HSE06 hybrid DFT run on Ni_ads on the S surface of free-standing monolayer 2H-MoSSe (Janus) (remark: such sites, shapes and spins missed their lab check) finished: perpendicular height of the Ni atom above the sheet's outermost atomic plane for q = 0 = 0.96 Å, Bader net charge on nickel in charge state 0 = 0.32 e